Q: What does the study of doping limits (r2SCAN, against HSE06's band edges) give for TlMgF3 [Pm-3m]?
A: The n-type doping limit below the conduction band minimum is 1.80 eV.

Q: What does r2SCAN+rVV10 give for AlB2-type HfB₂?
A: The formation energy from the elements is -1.09 eV/atom.
As measured, it has a formation enthalpy of -80 kcal/mol (298 K).